Relaxed structures from a DFT study of randomly placed Rh atoms on Ni sites in NiAl (Pm-3m); 2.8 per 100 lattice sites, or 6% of the Ni sites

They can include metastable forms, forms that only their symmetry keeps from distorting, and reference structures, such as a clean host or a free molecule. Many lattices were held, and may come from another functional. Learned potentials proposed many of the starting structures, and made any amorphous part.

A periodic cell (106 Al, 100 Ni and 6 Rh atoms), relaxed in PBEsol with the lattice free:
212
Lattice="0.0051 -11.4804 5.7337 2.8627 -5.7388 -11.4619 14.3723 2.8703 2.8798" pbc="T T T"
Al 4.319 -7.141 -10.06
Rh 2.851 -8.609 -8.618
Ni 5.723 -8.61 -8.603
Ni 2.863 -5.734 -8.613
Ni 5.755 -5.712 -8.608
Rh 8.63 -5.73 -8.612
Ni 11.49 -5.741 -8.592
Al 4.27 -12.937 -7.192
Al 4.281 -10.078 -7.183
Al 7.221 -10.049 -7.206
Al 7.182 -7.168 -7.164
Al 12.922 -7.186 -7.159
Al 4.297 -7.119 -7.162
Al 4.296 -4.306 -7.154
Al 12.926 -4.3 -7.154
Al 15.763 -4.271 -7.181
Al 10.081 -7.202 -7.141
Al 7.165 -4.287 -7.13
Al 10.091 -4.287 -7.135
Ni 2.848 -14.351 -5.732
Ni 5.729 -14.321 -5.731
Ni 2.862 -11.503 -5.715
Rh 5.748 -11.496 -5.722
Ni 8.619 -11.49 -5.724
Ni 11.484 -11.476 -5.724
Ni 2.868 -8.613 -5.729
Rh 5.743 -8.609 -5.713
Ni 8.62 -8.614 -5.715
Ni 11.492 -8.626 -5.718
Ni 14.355 -8.624 -5.724
Ni 11.51 -5.753 -5.72
Ni 14.362 -5.751 -5.732
Ni 2.843 -5.717 -5.708
Ni 5.734 -5.747 -5.702
Ni 8.64 -5.733 -5.731
Ni 2.861 -2.868 -5.723
Ni 5.738 -2.883 -5.717
Ni 8.638 -2.875 -5.718
Ni 11.498 -2.859 -5.718
Ni 14.341 -2.852 -5.709
Al 4.298 -15.771 -4.297
Al 7.165 -15.749 -4.318
Al 4.276 -12.941 -4.26
Al 7.21 -12.942 -4.258
Al 10.065 -12.909 -4.285
Al 12.929 -12.898 -4.289
Al 10.058 -10.05 -4.285
Al 12.927 -10.046 -4.286
Al 15.793 -10.046 -4.288
Al 10.064 -7.179 -4.291
Al 12.934 -7.186 -4.284
Al 15.773 -7.2 -4.262
Al 4.276 -7.15 -4.257
Al 7.211 -7.146 -4.263
Al 1.44 -4.273 -4.257
Al 4.301 -4.3 -4.28
Al 7.192 -4.304 -4.287
Al 10.073 -4.309 -4.289
Al 12.911 -4.328 -4.302
Al 15.793 -4.298 -4.282
Al 10.062 -1.431 -4.285
Al 12.901 -1.399 -4.297
Al 15.812 -1.41 -4.3
Al 4.263 -10.055 -4.24
Al 7.226 -10.054 -4.24
Ni 2.86 -14.356 -2.853
Ni 11.51 -14.332 -2.853
Ni 14.353 -14.328 -2.854
Ni 17.229 -14.326 -2.861
Ni 11.496 -11.473 -2.851
Ni 14.361 -11.477 -2.852
Ni 5.748 -8.61 -2.852
Ni 11.493 -8.613 -2.855
Ni 11.491 -5.758 -2.854
Ni 8.638 -5.735 -2.857
Ni 5.745 -2.862 -2.857
Ni 8.651 -2.883 -2.858
Ni 5.736 -14.351 -2.841
Ni 8.639 -14.362 -2.847
Ni 2.849 -11.488 -2.837
Ni 5.748 -11.499 -2.843
Ni 8.641 -11.498 -2.835
Ni 2.856 -8.616 -2.837
Ni 8.639 -8.601 -2.843
Ni 14.365 -8.616 -2.844
Ni 2.866 -5.731 -2.841
Ni 5.751 -5.722 -2.847
Ni 14.363 -5.737 -2.837
Ni 2.862 -2.865 -2.848
Ni 11.503 -2.868 -2.849
Rh 14.35 -2.858 -2.835
Al 4.304 -12.922 -1.415
Al 7.191 -12.926 -1.413
Al 10.07 -12.916 -1.417
Al 12.929 -12.901 -1.418
Al 15.794 -12.907 -1.417
Al 1.424 -10.053 -1.42
Al 4.308 -10.052 -1.421
Al 7.192 -10.051 -1.424
Al 10.065 -10.043 -1.422
Al 12.928 -10.04 -1.42
Al 15.797 -10.048 -1.41
Al 1.425 -7.176 -1.428
Al 4.309 -7.174 -1.429
Al 7.193 -7.168 -1.431
Al 10.067 -7.175 -1.424
Al 12.933 -7.184 -1.417
Al 15.8 -7.181 -1.408
Al 1.423 -4.304 -1.424
Al 4.309 -4.304 -1.424
Al 7.197 -4.306 -1.431
Al 10.071 -4.313 -1.424
Al 12.906 -4.333 -1.391
Al 15.819 -4.326 -1.382
Al 7.22 -1.461 -1.411
Al 1.431 -1.422 -1.428
Al 4.289 -1.449 -1.406
Al 10.064 -1.435 -1.424
Al 12.898 -1.401 -1.385
Ni 2.859 -11.485 0.002
Ni 5.753 -11.481 0.008
Ni 8.639 -11.484 0.003
Ni 11.493 -11.466 0.011
Ni 14.361 -11.466 0.012
Ni 2.863 -8.607 -0.002
Ni 5.755 -8.605 -0.018
Ni 8.634 -8.603 -0.005
Ni 11.498 -8.612 0.013
Ni 14.364 -8.617 0.021
Ni 2.877 -5.75 -0.003
Ni 11.495 -5.757 0.018
Ni 14.363 -5.758 0.031
Ni 5.756 -5.741 -0.003
Ni 8.631 -5.744 0.005
Ni 2.869 -2.884 0
Ni 5.755 -2.885 -0.002
Ni 8.643 -2.889 0.003
Ni 11.486 -2.874 0.022
Ni 14.355 -2.867 0.019
Ni 2.861 0.032 -0.01
Ni 5.761 0.008 0
Ni 8.647 0.003 0.004
Ni 11.482 0.018 0.023
Ni 14.358 0.02 0.042
Al 1.431 -12.911 1.448
Al 4.29 -12.934 1.423
Al 7.217 -12.942 1.422
Al 1.43 -10.048 1.432
Al 4.294 -10.026 1.407
Al 7.217 -10.026 1.409
Al 10.06 -10.04 1.441
Al 1.427 -7.178 1.42
Al 4.32 -7.182 1.421
Al 7.195 -7.178 1.426
Al 10.062 -7.178 1.44
Al 1.452 -4.337 1.401
Al 4.315 -4.311 1.43
Al 7.195 -4.312 1.431
Al 10.062 -4.32 1.44
Al 12.926 -4.314 1.444
Al 4.292 -1.45 1.406
Al 7.222 -1.46 1.408
Al 10.059 -1.439 1.441
Al 12.921 -1.43 1.448
Al 10.06 1.45 1.444
Al 12.921 1.449 1.45
Al 15.796 -10.051 1.46
Al 12.927 -10.042 1.454
Al 12.931 -7.186 1.452
Ni 2.866 -8.606 2.847
Ni 5.77 -5.75 2.844
Ni 5.765 -2.858 2.848
Ni 2.882 -11.472 2.87
Rh 5.76 -11.479 2.881
Ni 8.627 -11.477 2.873
Ni 11.481 -11.462 2.885
Ni 14.365 -11.478 2.893
Ni 5.768 -8.625 2.856
Ni 8.637 -8.597 2.868
Ni 11.495 -8.608 2.88
Ni 14.363 -8.622 2.89
Ni 2.885 -5.764 2.856
Ni 8.626 -5.743 2.867
Ni 11.495 -5.748 2.873
Ni 14.362 -5.744 2.879
Ni 8.64 -2.889 2.867
Ni 11.485 -2.886 2.864
Ni 14.355 -2.88 2.859
Ni 11.473 0.005 2.865
Ni 14.366 0.008 2.88
Al 1.432 -10.033 4.29
Al 4.296 -10.012 4.315
Al 7.225 -10.018 4.321
Al 10.063 -10.034 4.309
Al 12.928 -10.039 4.323
Al 4.345 -7.2 4.269
Al 7.196 -7.17 4.296
Al 10.064 -7.166 4.306
Al 12.932 -7.179 4.311
Al 7.189 -4.31 4.299
Al 10.059 -4.315 4.307
Al 12.924 -4.312 4.299
Al 12.899 -1.46 4.273
Ni 5.775 -8.597 5.735
Ni 8.645 -8.585 5.738
Ni 11.489 -8.598 5.741
Ni 14.369 -8.607 5.75
Ni 11.503 -5.739 5.739
Ni 14.358 -5.739 5.729
Ni 14.348 -2.871 5.723
Al 7.232 -10.015 7.148
Al 12.931 -7.168 7.172

A periodic cell (106 Al, 100 Ni and 6 Rh atoms), relaxed in PBEsol with the lattice free:
212
Lattice="-2.8579 5.7317 -11.4677 2.8649 -11.4658 -5.7367 -14.375 -2.8851 0.0119" pbc="T T T"
Al -12.925 -7.18 -15.77
Al -10.087 -7.157 -15.801
Al -7.162 -7.156 -15.799
Al -4.326 -7.201 -15.751
Al -7.184 -4.298 -15.781
Al -4.323 -4.27 -15.76
Al -1.394 -4.274 -15.755
Ni -8.628 -5.744 -14.355
Ni -5.75 -5.71 -14.354
Ni -2.863 -5.72 -14.363
Ni -11.493 -8.624 -14.339
Rh -8.635 -8.615 -14.346
Ni -14.351 -5.744 -14.328
Ni -11.497 -5.733 -14.34
Ni 0.037 -5.726 -14.343
Ni -14.362 -2.895 -14.323
Ni -11.486 -2.882 -14.335
Ni -8.617 -2.883 -14.331
Ni -5.75 -2.866 -14.332
Ni -2.861 -2.861 -14.336
Al -4.307 -7.135 -12.951
Al -10.093 -10.068 -12.867
Al -12.931 -10.048 -12.889
Al -12.922 -7.183 -12.902
Al -10.083 -7.159 -12.884
Al -7.19 -7.128 -12.909
Al -1.403 -7.141 -12.93
Al -12.928 -4.317 -12.899
Al -10.056 -4.31 -12.908
Al -7.188 -4.304 -12.907
Al -4.303 -4.304 -12.913
Al -1.422 -4.3 -12.915
Al -15.801 -1.468 -12.899
Al -12.931 -1.456 -12.906
Al -10.049 -1.449 -12.907
Al -7.176 -1.447 -12.902
Al -4.303 -1.446 -12.905
Al -1.425 -1.442 -12.905
Al -7.166 1.417 -12.899
Al -4.297 1.42 -12.904
Ni -11.5 -8.606 -11.45
Ni -8.617 -8.607 -11.468
Rh -5.753 -8.604 -11.458
Rh -2.86 -8.599 -11.465
Ni -0.012 -8.587 -11.456
Ni -14.363 -5.763 -11.47
Ni -11.499 -5.752 -11.47
Ni -8.634 -5.728 -11.467
Ni -5.744 -5.736 -11.472
Ni -2.86 -5.73 -11.483
Ni 0.011 -5.714 -11.472
Ni -14.367 -2.896 -11.459
Ni -11.495 -2.884 -11.489
Ni -8.621 -2.878 -11.463
Ni -5.734 -2.891 -11.481
Ni -2.87 -2.89 -11.482
Ni -14.375 -0.022 -11.489
Ni -11.498 -0.015 -11.496
Ni -8.606 -0.017 -11.486
Ni -5.726 -0.003 -11.475
Ni -2.87 -0.013 -11.482
Ni -14.38 2.85 -11.48
Ni -11.486 2.847 -11.463
Ni -8.608 2.837 -11.468
Ni -5.727 2.858 -11.459
Ni -2.854 2.852 -11.48
Al -1.45 -1.47 -10.061
Al -12.916 -1.434 -10.06
Al -10.085 -1.428 -10.062
Al -7.152 -1.431 -10.061
Al -12.96 1.394 -10.065
Al -10.035 1.389 -10.062
Al -1.444 1.439 -10.064
Al -7.219 -10.058 -9.992
Al -4.31 -10.075 -9.981
Al -12.94 -10.033 -10.018
Al -10.068 -10.032 -10.018
Al -12.932 -7.178 -10.023
Al -10.061 -7.174 -10.026
Al -7.215 -7.143 -10.003
Al -4.308 -7.121 -9.992
Al -1.41 -7.127 -10.008
Al -12.91 -4.341 -10.048
Al -10.089 -4.328 -10.048
Al -7.166 -4.323 -10.049
Al -4.307 -4.303 -10.033
Al -1.431 -4.297 -10.035
Al -4.299 -1.454 -10.042
Al -15.796 1.411 -10.034
Al -7.168 1.413 -10.035
Al -4.29 1.419 -10.038
Al -4.266 4.274 -10.016
Ni -11.503 -11.464 -8.594
Ni -8.644 -11.482 -8.584
Ni -5.762 -11.487 -8.574
Ni -11.501 -8.603 -8.586
Ni -8.638 -8.591 -8.582
Ni -5.763 -8.597 -8.592
Ni -2.871 -8.584 -8.599
Ni 0.008 -8.582 -8.595
Ni -14.363 -5.752 -8.582
Ni -11.498 -5.764 -8.583
Ni -8.636 -5.724 -8.579
Ni -5.75 -5.723 -8.577
Ni -2.868 -5.712 -8.576
Ni 0.008 -5.707 -8.59
Rh -14.362 -2.894 -8.586
Ni -11.502 -2.872 -8.586
Rh -8.635 -2.875 -8.592
Ni -5.753 -2.874 -8.593
Ni -2.88 -2.883 -8.594
Ni -14.376 -0.035 -8.591
Ni -11.513 -0.004 -8.603
Ni -8.617 -0.041 -8.611
Ni -5.712 -0.024 -8.611
Ni -2.851 -0.023 -8.609
Ni -8.632 2.833 -8.599
Ni -5.724 2.845 -8.594
Ni -2.843 2.86 -8.605
Al -10.079 -12.912 -7.166
Al -12.937 -10.037 -7.155
Al -10.068 -10.034 -7.163
Al -7.199 -10.036 -7.164
Al -4.316 -10.034 -7.166
Al -1.458 -10.007 -7.188
Al 1.459 -10.007 -7.192
Al -7.195 -7.166 -7.156
Al -4.317 -7.162 -7.162
Al -1.434 -7.157 -7.162
Al -4.316 -4.3 -7.15
Al -1.433 -4.3 -7.154
Al -4.301 -1.447 -7.157
Al -10.063 1.369 -7.158
Al -7.172 1.378 -7.2
Al -4.267 1.399 -7.182
Al -12.935 -7.183 -7.144
Al -10.064 -7.175 -7.148
Al -12.912 -4.342 -7.122
Al -10.087 -4.329 -7.121
Al -7.171 -4.32 -7.125
Al -1.453 -1.468 -7.138
Al -12.921 -1.428 -7.124
Al -10.087 -1.424 -7.129
Al -7.156 -1.423 -7.133
Al -1.451 1.446 -7.134
Ni -11.495 -11.464 -5.73
Ni -8.648 -11.467 -5.743
Ni -5.757 -11.466 -5.747
Ni -2.868 -11.465 -5.743
Rh -0.001 -11.468 -5.736
Ni -11.499 -8.612 -5.723
Ni -8.629 -8.608 -5.722
Ni -5.759 -8.601 -5.746
Ni -2.889 -8.586 -5.744
Ni 0.003 -8.598 -5.737
Ni -11.5 -5.761 -5.699
Ni -8.628 -5.753 -5.706
Ni -5.751 -5.749 -5.716
Ni -2.879 -5.737 -5.726
Ni 0.002 -5.741 -5.729
Ni -14.376 -2.891 -5.717
Ni -11.505 -2.879 -5.692
Ni -8.626 -2.864 -5.722
Ni -5.74 -2.869 -5.708
Ni -2.876 -2.884 -5.716
Ni 0.002 -2.88 -5.714
Ni -14.386 -0.007 -5.697
Ni -11.505 -0.019 -5.69
Ni -8.621 -0.008 -5.7
Ni -5.723 -0.004 -5.713
Ni -2.865 -0.021 -5.705
Al -10.066 -10.04 -4.295
Al -7.195 -10.039 -4.307
Al -12.938 -7.198 -4.284
Al -10.066 -7.186 -4.284
Al -7.189 -7.18 -4.293
Al -4.321 -7.176 -4.297
Al -1.443 -7.17 -4.303
Al 1.437 -7.164 -4.302
Al -12.939 -4.325 -4.282
Al -10.062 -4.312 -4.282
Al -7.192 -4.307 -4.29
Al -4.316 -4.315 -4.292
Al -1.437 -4.317 -4.296
Al -12.946 -1.446 -4.278
Al -10.061 -1.447 -4.274
Al -7.183 -1.446 -4.281
Al -4.305 -1.447 -4.283
Al -1.433 -1.447 -4.291
Al -4.275 1.411 -4.262
Al -1.435 1.435 -4.29
Ni -11.507 -5.756 -2.861
Ni -8.629 -5.748 -2.863
Ni -5.753 -5.741 -2.865
Ni -2.878 -5.748 -2.866
Ni -0.003 -5.747 -2.867
Ni -14.37 -2.888 -2.867
Ni -11.509 -2.882 -2.856
Ni -8.627 -2.879 -2.854
Ni -5.752 -2.886 -2.865
Ni -2.872 -2.893 -2.874
Ni 0.004 -2.887 -2.873
Ni -5.742 -0.022 -2.846
Ni -2.86 -0.014 -2.848
Al -1.412 -1.466 -1.456
Al -12.946 -4.322 -1.434
Al -10.072 -4.312 -1.438
Al -7.191 -4.313 -1.437
Al -7.186 -1.45 -1.424
Al -4.325 -1.473 -1.446
Al -10.069 -1.449 -1.425
Ni -0.001 -0.001 -0.004

A periodic cell (106 Al, 100 Ni and 6 Rh atoms), relaxed in PBEsol with the lattice free:
212
Lattice="0.0003 -5.7382 11.4758 -8.6233 8.612 5.7399 -11.4901 -8.6055 -2.8684" pbc="T T T"
Al -12.936 -7.171 -1.422
Al -10.076 -7.201 -1.404
Ni -11.495 -8.611 -0.001
Ni -14.375 -5.731 0.005
Ni -11.501 -5.735 0.009
Ni -8.612 -5.737 -0.004
Ni -8.615 -2.854 0.005
Ni -5.73 -2.859 0.012
Ni -0.025 -0.016 0.022
Al -12.938 -7.168 1.428
Al -10.048 -7.174 1.42
Al -15.81 -4.294 1.431
Al -12.934 -4.297 1.433
Al -10.051 -4.295 1.425
Al -7.175 -4.301 1.422
Al -4.304 -4.308 1.432
Al -12.929 -1.429 1.438
Al -10.054 -1.425 1.434
Al -7.18 -1.424 1.431
Al -4.311 -1.428 1.441
Al -1.446 -1.44 1.444
Al -4.316 1.444 1.438
Ni -11.484 -8.593 2.839
Ni -11.487 -5.732 2.834
Ni -8.607 -5.737 2.829
Ni -5.746 -5.746 2.843
Ni -8.618 -8.614 2.863
Ni -14.381 -5.732 2.85
Ni -17.241 -2.868 2.878
Ni -14.369 -2.869 2.87
Ni -11.485 -2.868 2.867
Ni -8.605 -2.865 2.852
Ni -5.757 -2.87 2.853
Ni -2.882 -2.875 2.869
Ni -17.239 0.003 2.871
Ni -14.349 -0.001 2.876
Ni -11.487 0.013 2.859
Ni -8.615 0.015 2.857
Ni -5.759 0.012 2.86
Ni -2.886 0.012 2.869
Ni -8.626 2.881 2.867
Ni -5.754 2.886 2.865
Al -10.084 -10.062 4.273
Al -12.885 -10.034 4.293
Al -7.162 -7.153 4.27
Al -12.909 -7.139 4.268
Al -10.071 -7.143 4.267
Al -15.806 -4.301 4.304
Al -12.947 -4.325 4.276
Al -10.02 -4.326 4.27
Al -7.183 -4.311 4.291
Al -4.34 -4.334 4.271
Al -18.678 -1.436 4.308
Al -15.798 -1.438 4.308
Al -12.941 -1.416 4.284
Al -10.021 -1.41 4.276
Al -7.187 -1.433 4.296
Al -4.347 -1.411 4.277
Al -1.427 -1.414 4.274
Al -15.775 1.412 4.332
Al -12.919 1.434 4.31
Al -10.053 1.441 4.301
Al -4.325 1.443 4.297
Al -7.19 1.451 4.293
Al -12.919 4.309 4.318
Al -10.065 4.305 4.312
Al -7.193 4.314 4.303
Ni -11.509 -11.488 5.739
Rh -14.36 -8.595 5.742
Ni -11.493 -8.577 5.734
Rh -8.627 -8.609 5.736
Ni -8.604 -5.752 5.741
Ni -14.376 -5.741 5.737
Ni -11.482 -5.718 5.733
Ni -5.749 -5.745 5.736
Ni -17.235 -2.869 5.736
Ni -14.355 -2.878 5.739
Rh -11.479 -2.87 5.734
Ni -8.608 -2.881 5.735
Ni -5.759 -2.88 5.728
Rh -2.884 -2.878 5.728
Ni -17.236 -0.013 5.741
Ni -14.362 -0.001 5.742
Ni -11.477 -0.006 5.736
Ni -8.605 0.017 5.733
Ni -5.774 0.015 5.724
Ni -2.888 0.001 5.733
Ni -14.352 2.869 5.746
Ni -11.488 2.86 5.742
Ni -8.621 2.876 5.738
Ni -5.76 2.881 5.725
Ni -11.496 5.745 5.757
Ni -8.636 5.732 5.753
Al -4.343 1.463 7.147
Al -12.908 -10.06 7.201
Al -10.11 -10.035 7.182
Al -7.155 -7.155 7.205
Al -4.305 -7.17 7.176
Al -15.827 -7.143 7.202
Al -12.905 -7.137 7.2
Al -10.074 -7.143 7.206
Al -15.803 -4.298 7.174
Al -12.942 -4.322 7.195
Al -10.02 -4.325 7.202
Al -7.182 -4.31 7.179
Al -4.337 -4.329 7.2
Al -1.424 -4.335 7.191
Al -18.679 -1.436 7.165
Al -15.799 -1.438 7.169
Al -12.939 -1.412 7.192
Al -10.018 -1.41 7.194
Al -7.184 -1.434 7.173
Al -4.369 -1.433 7.171
Al -15.801 1.429 7.163
Al -12.923 1.43 7.167
Al -10.048 1.434 7.171
Al -7.182 1.443 7.173
Al -10.061 4.299 7.175
Al -7.186 4.306 7.173
Ni -11.493 -11.479 8.639
Rh -8.615 -11.473 8.624
Ni -14.358 -8.606 8.604
Ni -11.504 -8.591 8.633
Ni -8.617 -8.606 8.617
Ni -5.715 -8.595 8.627
Ni -17.248 -5.724 8.62
Ni -14.364 -5.726 8.619
Ni -11.487 -5.73 8.639
Ni -8.609 -5.743 8.636
Ni -5.744 -5.739 8.631
Ni -2.87 -5.744 8.622
Ni -17.248 -2.863 8.595
Ni -14.354 -2.863 8.604
Ni -11.479 -2.864 8.603
Ni -8.606 -2.864 8.621
Ni -5.764 -2.879 8.623
Ni -2.874 -2.866 8.604
Ni -14.364 0.005 8.597
Ni -11.489 0.011 8.611
Ni -8.605 0.009 8.614
Ni -5.748 0.01 8.618
Ni -11.495 2.856 8.593
Ni -8.613 2.862 8.601
Ni -5.758 2.882 8.615
Ni -8.625 5.736 8.6
Al -15.782 -7.191 10.024
Al -18.709 -4.277 10.018
Al -15.782 -4.269 10.023
Al -12.922 -4.294 10.046
Al -15.781 -1.45 10.017
Al -12.92 -1.422 10.037
Al -10.056 -1.427 10.042
Al -7.186 -1.43 10.048
Al -12.932 1.439 10.036
Al -10.058 1.435 10.04
Al -7.184 1.439 10.047
Al -10.045 4.275 10.01
Al -7.189 4.304 10.038
Al -12.933 -10.038 10.053
Al -10.079 -10.012 10.077
Al -7.148 -10.012 10.072
Al -12.932 -7.165 10.054
Al -10.054 -7.166 10.058
Al -7.174 -7.171 10.056
Al -4.299 -7.168 10.056
Al -10.052 -4.296 10.052
Al -7.183 -4.302 10.056
Al -4.306 -4.3 10.051
Al -1.443 -4.308 10.052
Al -4.331 -1.457 10.067
Ni -14.361 -8.61 11.476
Ni -11.5 -8.593 11.494
Rh -17.244 -5.728 11.477
Ni -14.367 -5.735 11.475
Ni -11.497 -5.73 11.482
Ni -8.615 -5.73 11.482
Ni -5.74 -5.729 11.485
Ni -2.875 -5.735 11.485
Ni -17.249 -2.861 11.484
Ni -14.333 -2.855 11.467
Ni -11.492 -2.861 11.472
Ni -8.628 -2.859 11.48
Ni -5.757 -2.867 11.487
Ni -2.869 -2.875 11.488
Ni -14.366 0.014 11.469
Ni -11.498 0.014 11.473
Ni -8.629 -0.001 11.472
Ni -5.756 -0.007 11.481
Ni -11.503 2.872 11.474
Ni -8.629 2.86 11.468
Ni -8.643 5.733 11.451
Al -15.78 -7.19 12.934
Al -18.733 -4.304 12.926
Al -15.748 -4.293 12.915
Al -12.923 -4.294 12.913
Al -10.059 -4.292 12.909
Al -7.187 -4.29 12.91
Al -15.747 -1.424 12.917
Al -12.922 -1.423 12.914
Al -10.067 -1.428 12.91
Al -7.193 -1.429 12.914
Al -4.312 -1.431 12.912
Al -10.068 1.434 12.912
Al -7.215 1.412 12.893
Ni -8.643 -0.004 14.349
Ni -5.754 0.009 14.346
Ni -14.354 -2.861 14.366
Ni -11.498 -2.862 14.353
Ni -11.496 0.002 14.35
Ni -8.627 2.856 14.352
Al -10.067 1.432 15.791
Al -7.215 1.411 15.81
